{"formula": "BaGeTeO6", "sg": "P-6c2", "case": "Ge_Te, at the chemical potential limit most favorable to the defect", "xc": "r2SCAN with HSE06 band edges", "formation energy (E_F = E_g/2) [eV]": 2.61}
{"formula": "U3Si2C2", "sg": "I4/mmm", "case": "(101) surface, top layer half a layer of U, then U and C", "xc": "r2SCAN", "workfunction [eV]": 2.74}
{"formula": "ErAsTe", "sg": "Pnma", "case": "(001) surface, top layer Er, then Te", "xc": "r2SCAN", "γ_surf [J m-2]": 0.86}
{"formula": "ullmannite (NiSbS)", "case": "(210) surface, top layer 2 Sb, then Ni", "xc": "r2SCAN", "γ_surf [J m-2]": 0.75}
{"formula": "B6C", "sg": "R-3m", "case": "(10-11) surface, top layer half a layer of C, then C", "xc": "r2SCAN", "workfunction [eV]": 4.86}
{"formula": "Pd3Rb2Se4", "sg": "Fddd", "case": "Pd_Rb, at the chemical potential limit most favorable to the defect", "xc": "r2SCAN+rVV10 with HSE06 band edges", "remark": "further charges may be stable", "formation energy (E_F = E_g/2) [eV]": 1.46}
{"formula": "cubic diamond (C)", "case": "Al_C-V_C", "xc": "HSE06", "complex binding energy for Al_C× + V_C• ⇌ (Al_C–V_C)• (isolated defects minus complex) [eV]": 6.97, "complex binding energy for Al_C× + V_C× ⇌ (Al_C–V_C)× (isolated defects minus complex) [eV]": 7.21, "complex binding energy for Al_C′ + V_C× ⇌ (Al_C–V_C)′ (isolated defects minus complex) [eV]": 6.78, "complex binding energy for Al_C′ + V_C′ ⇌ (Al_C–V_C)′′ (isolated defects minus complex) [eV]": 6.19}
{"formula": "Sn2BaS4", "sg": "Pnma", "case": "(100) surface, top layer SnS, then 2 S, from the bulk band edges", "xc": "HSE06", "valence band maximum below the vacuum level [eV]": 5.63}
{"formula": "marcasite-type CoSe2", "case": "(120) surface, top layer half a layer of Co, then 2 Se", "xc": "r2SCAN", "workfunction [eV]": 5.30}
{"formula": "Y7LaO12", "sg": "C2/c", "case": "V_Y, 4e (0, 0.72, 0.25)", "xc": "r2SCAN with HSE06 band edges", "remark": "further charges may be stable", "free-to-bound emission linewidth at room temperature (electron capture in charge state -2) [eV]": 0.66}
{"formula": "4H-AlN", "sg": "P63mc", "case": "P on N's site, site 2a at 0 0 0.31", "xc": "r2SCAN with HSE06 band edges", "E(2+/3+) - E_VBM [eV]": 0.13, "E_CBM - E(2+/3+) [eV]": 5.18, "E(+/2+) - E_VBM [eV]": 0.51, "E_CBM - E(+/2+) [eV]": 4.79, "E(0/+) - E_VBM [eV]": 1.18, "E_CBM - E(0/+) [eV]": 4.13}
{"formula": "Bi2BaO4", "sg": "C2/m", "case": "La_Ba", "xc": "HSE06", "remark": "further charges may be stable", "E(0/+) - E_VBM [eV]": 3.69, "E_CBM - E(0/+) [eV]": 0.03}
{"formula": "NbLuO4", "sg": "P2/c", "case": "N_O, Wyckoff position 4g (0.26, 0.44, 0.98), chemical potential limit giving the lowest defect formation energy", "xc": "r2SCAN with HSE06 band edges", "remark": "further charges may be stable", "formation energy (E_F = E_g/2) [eV]": 1.94}
{"formula": "Ba2SiSe4", "sg": "P21/m", "case": "P on Si's site, in the growth that favours it most", "xc": "r2SCAN+rVV10 with HSE06 band edges", "remark": "further charges may be stable", "defect formation energy of the +1 charge state for E_F at the valence band edge [eV]": -0.74, "defect formation energy of the 0 charge state for E_F at the valence band edge [eV]": 1.04, "defect formation energy of the -1 charge state for E_F at the valence band edge [eV]": 2.79}
{"formula": "SmAg2Si2", "sg": "I4/mmm", "case": "(001) surface, ending in 2 Ag over Si and, on the other side, ending in Si over Sm", "xc": "r2SCAN", "mean specific surface energy [J m-2]": 1.34, "mean tensile surface stress τ (in-plane average) [N/m]": 1.3}
{"formula": "SnCu3F8", "sg": "C222", "case": "(110) surface, top layer half a layer of Cu, then F", "xc": "r2SCAN", "workfunction [eV]": 5.36}
{"formula": "4H-SiC", "sg": "P63mc", "case": "B on Si's site next to P on C's site", "xc": "r2SCAN", "remark": "B_Si–P_C(0) can rearrange into a lower defect", "complex binding energy for B_Si′ + P_C• ⇌ (B_Si–P_C)× (isolated defects minus complex) [eV]": 1.64}
{"formula": "AlTi7N8", "sg": "Fm-3m", "case": "(100) surface, ending in AlTi3N4 over Ti4N4", "xc": "r2SCAN", "workfunction [eV]": 2.77}
{"formula": "Ba2Si3O8", "sg": "P2_1/c", "case": "Al_Si, 4e position (0.47, 0.68, 0.31), grown under conditions most conducive to this defect", "xc": "r2SCAN with HSE06 band edges", "defect formation energy of the +1 charge state for E_F at the valence band edge [eV]": 3.04, "defect formation energy of the 0 charge state for E_F at the valence band edge [eV]": 2.27, "defect formation energy of the -1 charge state for E_F at the valence band edge [eV]": 3.52}
{"formula": "PtFe2Ti", "sg": "P4/mmm", "case": "(111) surface, top layer PtFe2Ti, then PtFe2Ti", "xc": "r2SCAN", "workfunction [eV]": 4.72}
{"formula": "Ag2MgGeS4", "sg": "Pmn21", "xc": "r2SCAN", "E_form [eV atom⁻¹]": -0.65}
{"formula": "Co2As", "sg": "Amm2", "case": "(131) surface, top layer 0.5 As (out of CoAs), then 2 As and, on the other side, top layer CoAs0.5 (out of CoAs), then 3 Co", "xc": "r2SCAN", "mean specific surface energy [J m-2]": 1.27, "mean tensile surface stress τ (in-plane average) [N/m]": 2.1}
{"formula": "BiSbTe3", "sg": "R3m", "case": "V_Bi", "xc": "r2SCAN+rVV10 with HSE06 band edges", "remark": "further charges may be stable", "E(3−/+) - E_VBM [eV]": 0.06, "E_CBM - E(3−/+) [eV]": 0.58}
{"formula": "sinoite (Si2N2O)", "case": "O_N-H_i", "xc": "r2SCAN", "metastable E(0/+) - E_VBM [eV]": -0.09, "metastable E(−/0) - E_VBM [eV]": 5.81}